Within r2SCAN, C solute atom at the [1$\bar{1}$0]-axis Σ11 symmetric tilt CSL boundary on the (113) plane of fcc Cu (Cu-site substitution at the loosest site, GB area per solute 0.85 nm²) (remark: this method missed its lab check; the solute relaxes over 1 Å off that site) is found to have a solute segregation energy, referenced to an interstitial site in bulk Cu (negative values favour segregation) of 0.49 eV.